First-principles data

When a Gd_Zn center in GaInZnO4 [R3m] (modeled as ordered, q = +1 defects at 1E20/cm³, no phonon scattering by electrons or holes) is calculated with r2SCAN + T-matrix and Boltzmann transport (remark: this method missed its lab check on dopants that give free carriers; the real, disordered material conducts heat much less well), the mode-averaged phonon scattering rate at 0.5 THz due solely to defect-induced mass disorder is 0.011 ns⁻¹, the mode-averaged phonon scattering rate at 1 THz due solely to defect-induced mass disorder is 0.23 ns⁻¹, the mode-averaged phonon scattering rate at 1.5 THz due solely to defect-induced mass disorder is 1.9 ns⁻¹, the mode-averaged phonon scattering rate at 2 THz due solely to defect-induced mass disorder is 16 ns⁻¹, the mode-averaged phonon scattering rate at 3 THz due solely to defect-induced mass disorder is 42 ns⁻¹ and the mode-averaged phonon scattering rate at 4 THz due solely to defect-induced mass disorder is 43 ns⁻¹.
When a Rh_Si center in diamond cubic Si [Fd-3m] (charge 0, 1 unpaired e⁻, defect conc. 1E20/cm³) is calculated with PBEsol (partly with r2SCAN force constants) + T-matrix and Boltzmann transport (remark: the same calculation in r2SCAN missed its lab check; leaves out scattering by the defect's spin or reorientation; rough, as its electronic state depends on the k-points), the mode-averaged phonon scattering rate at 1 THz due solely to defect-induced mass disorder is 0.27 ns⁻¹, the mode-averaged phonon scattering rate at 1.5 THz due solely to defect-induced mass disorder is 1.9 ns⁻¹, the mode-averaged phonon scattering rate at 2 THz due solely to defect-induced mass disorder is 11 ns⁻¹, the mode-averaged phonon scattering rate at 3 THz due solely to defect-induced mass disorder is 170 ns⁻¹, the mode-averaged phonon scattering rate at 4 THz due solely to defect-induced mass disorder is 54 ns⁻¹ and the mode-averaged phonon scattering rate at 6 THz due solely to defect-induced mass disorder is 46 ns⁻¹.
When Cr on In's site in bixbyite In2O3 [Ia-3] (C2-symmetric In site, neutral, 3 unpaired electrons, 1e20 defects/cm³) is calculated with r2SCAN + T-matrix and Boltzmann transport (remark: this method missed its lab check; leaves out scattering by the defect's spin or reorientation), the mode-averaged phonon scattering rate at 0.5 THz due solely to defect-induced mass disorder is 0.0046 ns⁻¹, the mode-averaged phonon scattering rate at 1 THz due solely to defect-induced mass disorder is 0.070 ns⁻¹, the mode-averaged phonon scattering rate at 1.5 THz due solely to defect-induced mass disorder is 0.35 ns⁻¹, the mode-averaged phonon scattering rate at 2 THz due solely to defect-induced mass disorder is 1.1 ns⁻¹, the mode-averaged phonon scattering rate at 3 THz due solely to defect-induced mass disorder is 5.9 ns⁻¹ and the mode-averaged phonon scattering rate at 4 THz due solely to defect-induced mass disorder is 23 ns⁻¹.
We ran r2SCAN + T-matrix and Boltzmann transport on a Hf_Al center in cubic AlSb (charge state +1, free-carrier scattering neglected, defect concentration 1 × 10²⁰ cm⁻³) (remark: this method missed its lab check on dopants that give free carriers) and found that its mode-averaged phonon scattering rate at 0.5 THz due solely to defect-induced mass disorder is 0.12 ns⁻¹, its mode-averaged phonon scattering rate at 1 THz due solely to defect-induced mass disorder is 4.2 ns⁻¹, its mode-averaged phonon scattering rate at 1.5 THz due solely to defect-induced mass disorder is 96 ns⁻¹, its mode-averaged phonon scattering rate at 2 THz due solely to defect-induced mass disorder is 44 ns⁻¹ and its mode-averaged phonon scattering rate at 3 THz due solely to defect-induced mass disorder is 26 ns⁻¹.